[r2SCAN] monoclinic Bi2 Ir1 O8 Pt1 (space group P2/m, monoclinic): mean atomic volume = 13.2 Å^3/atom
[r2SCAN] LaAlO3 (space group Imma): number of electrons in occupied 2p states per O atom = 5.0, barycentre of the filled part of the O 2p band referenced to the valence band edge E_v = -2.15 eV
[r2SCAN] tetragonal Ca5 Ge1 Si2 (space group I4/mcm, tetragonal): average Bader volume of Ca = 16.4 Å^3, average Bader volume of Ge = 58.2 Å^3, average Bader volume of Si = 38.3 Å^3
[r2SCAN] monoclinic C6 Cl3 Gd5 (space group C2/m, monoclinic): DOS at the Fermi level = 0.24 per eV per atom
[r2SCAN] orthorhombic Nb2 Ni3 Ru3 (space group Pmmm, orthorhombic): unscreened plasma frequency = 4.53 eV, Fermi-surface rms average of v_F = 3.95 ×10⁵ m/s, ρ_0 × λ = 10.7 ×10⁻¹⁶ Ω m², minimum plasma frequency = 3.45 eV, ħω_p (max) = 5.13 eV, ρλ along the most favorable axis = 7.88 ×10⁻¹⁶ Ω m²
[r2SCAN] tetragonal Dy1 Ir2 Si2 (space group P4/nmm, tetragonal): bare intraband plasma frequency ħω_p = 4.17 eV, minimum unscreened ħω_p over polarizations = 2.36 eV, lowest-energy plasmon = 20.41 eV, −ε_1/ε_2 at 633 nm = 0.06, total solar absorptance of an opaque surface = 45 %, luminous transmittance of a 10 nm thick film = 30 %
[r2SCAN+rVV10 shifted to the HSE06 gap] orthorhombic Pd2 Te3 (space group Pmmn, orthorhombic): refractive index n (λ → ∞) = 3.89, electronic part of the relative permittivity (ε_el) = 15.1, n at 589 nm = 4.21, optical birefringence (λ → ∞) = 0.572, optical anisotropy Δn (589 nm) = 0.995, photon energy at which the direct absorption coefficient reaches 1 μm⁻¹ = 1.11 eV
[r2SCAN] monoclinic F5 Tl2 (space group C2/c, monoclinic): resistivity–mean free path product along the worst axis = 34.1 ×10⁻¹⁶ Ω m²